Calculated properties

r2SCAN meta-GGA predicts that a Fe substitutional on Mn (site 1 of 3) in GaMn (space group No. 166) (1/13 substitution) has a density of states within about 0.4 eV of the Fermi level of 0.597 states/eV per atom, a spin polarisation near the Fermi level of -44.94 %, a net spin moment of the cell of 40.82 μB and a largest spin moment on one atom of 3.481 μB.

HSE06 hybrid DFT gives Ti substituting for Nb in A15 Nb3Sn (space group Pm-3n) (1 in 24) (remark: doubtful: the cells may differ in a second way, such as a distortion that only some of them made, so their differences needn't come from the stated change) a density of states within about 0.4 eV of the Fermi level of 0.846 states/eV per atom.